First-principles data

crystal	symmetry	case	theory	remark	result
tetragonal Hg2V6N	P4/mmm	-	r2SCAN	-	cell parameter a 4.092 Å; cell parameter along the c axis 7.300 Å; density 9.793 g/cm^3; nearest-neighbor distance averaged over all atoms 2.323 Å; mean nearest-neighbour (NN) distance of mercury for a coordination number of 12 2.795 Å
trigonal In2TaTi3	P-3m1	-	HISS	-	theoretical E_gap 0.0 eV
tetragonal Zn4ScLa3	P4/mmm	substitutional Ti impurity at the Sc site, 1/4 substitution	PBEsol	-	substitutional energy 0.6 eV
orthorhombic VZrHfN3(010) surface	Imm2	8.9 Å thick	mBEEF	doubtful	spin polarisation near the Fermi level -8.74 %
tetragonal CoCr2(101) surface	I4/mmm	9.4 Å thick	optB88-vdW	doubtful: it includes the strain energy of another functional's geometry	surface energy per unit area 3.4 J/m²
tetragonal Zr2N(001) surface	I41/amd	4.8 Å thick	r2SCAN	-	surface energy per unit area 1.7 J/m²
Ti2RuNiGe2	Pmn21	(100) surface, 7.6 Å film	HSE03	-	theoretical E_gap 0.0 eV
triclinic Ge2SbS3	P-1	neutral vacant Sb site, 36-atom simulation cell, with respect to the elemental phases	HSE06	doubtful: it includes the strain energy of another functional's geometry	E_f 0.0 eV
orthorhombic Al5GaNi6(010) surface	Cmmm	18.3 Å thick	r2SCAN	-	electron work function 4.8 eV
rhombohedral PtMgO3	R3c	substitutional In impurity at the Mg site, 1/8 substitution	PBEsol+U	doubtful	net spin magnetization integrated over the cell 0.401 μB; largest atomic spin magnetic moment 0.032 μB
orthorhombic AgAu2Y3Cd2Mg	Amm2	-	rMS-RPBEl	-	V/N 23 A^3/atom
rhombohedral SnTiZrS6	R3	ultrathin sheet, 2-layer-thick film	rVV10	doubtful: the cells may differ in a second way, such as a distortion that only some of them made, so their differences needn't come from the stated change	theoretical E_gap 0.5 eV
FrCuAs	C2/m	-	r2SCAN	-	cell parameter a 14.31 Å; b 4.183 Å; cell parameter along the c axis 6.885 Å; density 6.141 g/cm^3; nearest-neighbor distance averaged over all atoms 2.751 Å; β angle of the conventional unit cell 108.4 degrees
Zr5C4	R-3m	(10-11) surface, 5.7 Å film	r2SCAN	-	surface energy per unit area 3.2 J/m²
orthorhombic Al4InP2As3(100) surface	Imm2	4.0 Å thick	r2SCAN	-	CBM depth below vacuum 3.4 eV
trigonal VCrRbCl6(11-20) surface	P312	6.2 Å thick	HSE06	-	surface energy per unit area 0.2 J/m²